{"formula": "As3HfY2", "sg": "P-3m1, #164", "xc": "r2SCAN meta-GGA", "shortest Hf–As bond length [Å]": 2.75, "shortest Y–As bond length [Å]": 2.86}
{"formula": "Y11In6Ge4", "sg": "I4/mmm", "xc": "r2SCAN meta-GGA", "⟨V_Bader⟩(Y) [Å3]": 17.8, "⟨V_Bader⟩(In) [Å3]": 34.0, "⟨V_Bader⟩(Ge) [Å3]": 35.1}
{"formula": "Cu2Pd3Pt7", "sg": "P2/m, #10", "xc": "r2SCAN meta-GGA", "density of states at the Fermi level [per eV per atom]": 1.27}
{"formula": "Cd2O6SnZr", "sg": "R3, #146", "xc": "r²SCAN shifted to the HSE06 gap", "refractive index at 589 nm (E ⊥ c)": 2.10, "index of refraction along c at a wavelength of 589 nm": 2.05}